Calculated properties

NbWMo2Ge4Si4 (P1); revTPSS (remark: doubtful: it includes the strain energy of another functional's geometry); ΔE_mix vs. Cm WMoGe₂Si₂ and Cm NbMoGe₂Si₂ 0.246 meV/atom